## NaSm3GeS7 (P63)
HSE06 results
clamped-ion dielectric permittivity ε(∞): 6.24
optical index n: 2.50
optical anisotropy Δn: 0.039
sub-gap reflectivity R: 0.183
electronic contribution to the polarizability: 39.4 Å³ per formula unit

## InScZnS4 (Imma)
r2SCAN results
mean on-site interatomic force constant (IFC) for Zn: 85 N/m
mean on-site interatomic force constant (IFC) for Sc: 133 N/m
mean on-site interatomic force constant (IFC) for In: 125 N/m
mean on-site interatomic force constant (IFC) for S: 123 N/m